DFT results

## As_2O≡Ga• centre near the interface of Al$_2$O$_3$ on cation-terminated In$_{0.5}$Ga$_{0.5}$As(001), 0.5 Å into the In0.5Ga0.5As from interface 1, the upper cation-terminated (001) face of In0.5Ga0.5As against Al2O3, total charge 0, reaction: among the atoms of Ga• + HCl, a step that breaks As-In, In-O, O-Al and Cl-H and forms In-O, In-Cl, Ga-H and Al-O
DFT-HSE06 results
remark: one path at one site in one model; not checked against measurements
final-state energy relative to the isolated neutral dangling bond and gas-phase HCl: -0.28 eV